Calculations on ordered Rb0.5Li0.5PuSe2 (space group #63) with r2SCAN+rVV10 yield an E_hull of 0.0 meV/atom, a cohesive energy E_c of 4.36 eV atom⁻¹, a crystallographic density D_x of 6.64 g cm⁻³ and a heat of formation with spin-orbit effects included of -1.756 eV atom⁻¹.
With r2SCAN meta-GGA, we obtain for the V-W-Mo compound VWMo2 (space group #123) a V 3d partial density of states at the Fermi level per eV per V atom of 0.41, a W 5d partial density of states at the Fermi level per eV per W atom of 0.22 and a Mo 4d partial density of states at the Fermi level per eV per Mo atom of 0.35.
With r2SCAN+U, we obtain for NiCrAsO6 (space group P42nm) a number of electrons in occupied 4p states per As atom of 1.1, an As 4p-band center vs. E_F (occupied states) of -6.51 eV, a number of electrons in occupied 2p states per O atom of 4.9 and an O 2p-band center vs. E_F (occupied states) of -3.71 eV.
Calculations on Hf2Pt9Sn (space group P4/mmm) with r2SCAN meta-GGA yield a reflectance trough wavelength of 630 nm and a dip reflectivity R_dip of 55 %.
With r2SCAN+rVV10, we obtain for Ba12FeS20Si3 (space group #6) a largest local spin moment inside an integration sphere of 3.29 μB.
With r2SCAN meta-GGA, we obtain for troilite (ferrous sulfide) a d_NN(Fe–S) of 2.33 angstrom.
Calculations on KO8S2Sc (space group #12) with HSE06 hybrid DFT yield a calculated energy gap of 6.5 eV.
With r2SCAN meta-GGA, we obtain for the lanthanum rhodium selenide LaRh4Se8 (space group #166) a L* value of 72, a color coordinate a* of -2, a color parameter b* of 1 and a C* (CIELAB color) of 2.
With r2SCAN meta-GGA, we obtain for the Hf-Nb-Rh compound HfNbRh6 (space group #123) a C11 of 470 GPa, a C12 of 114 GPa, a C13 of 186 GPa, a C33 of 402 GPa, a C44 of 181 GPa and a C66 of 106 GPa.
With r2SCAN meta-GGA, we obtain for type-VIII clathrate silicon an average Bader charge of Si of 0.00 e.
With r2SCAN meta-GGA, we obtain for the rhodium palladium antimonide Rh2PdSb (space group #123) a zz component of the Sb electric-field-gradient tensor in its principal axis system of -4.22 ×10²¹ V/m², an EFG asymmetry parameter η at the Sb site of 0.00, an absolute value of the nuclear quadrupole coupling constant of antimony of 55.4 MHz and a highest Sb NQR frequency of 16.6 MHz.
With r2SCAN meta-GGA, we obtain for the Sc-Hf-Ni compound Sc2HfNi3 (space group #65) a d_NN(Hf–Ni) of 2.62 angstrom and a d_NN(Sc–Ni) of 2.73 angstrom.
With r2SCAN meta-GGA, we obtain for TiTa2B2 (space group P4/mbm) an intraband plasma frequency of 4.64 eV, an rms Fermi velocity ⟨v_F²⟩^(1/2) of 4.19 ×10⁵ m/s, an interconnect figure of merit ρλ of 10.2 ×10⁻¹⁶ Ω m², a plasma frequency along the direction where it is lowest of 4.37 eV, a Drude plasma energy (maximum over directions) of 5.14 eV and a ρ_0λ along the best axis of 8.04 ×10⁻¹⁶ Ω m².
Calculations on K2NaTlAs2 (space group Ibam) with r2SCAN+rVV10 yield an atomic volume of 29 Å³ per atom.
Calculations on the scandium bismuth oxide Sc4Bi2O (space group #139) with r2SCAN meta-GGA yield a bare conduction-electron plasma energy E_p of 2.42 eV, an unscreened plasma energy (minimum over polarisation directions) of 1.65 eV, a ħω of the lowest plasmon of 15.35 eV, a solar energy absorption of an opaque layer of 56 %, a fraction of daylight transmitted by a 10-nm-thick film of 44 % and a spectral width of the hyperbolic regime of 0.00 eV.
With r2SCAN meta-GGA, we obtain for Sc5RhPt2 (space group Pbam) an ε_2 at 0.5 eV excluding the intraband (Drude) term of 60, an ε_2 at 0.75 eV excluding the intraband (Drude) term of 40, an ε_2 at 1 eV excluding the intraband (Drude) term of 29, an ε_2 at 1.25 eV excluding the intraband (Drude) term of 28, an ε_2 at 1.5 eV excluding the intraband (Drude) term of 25 and an ε_2 at 2 eV excluding the intraband (Drude) term of 15.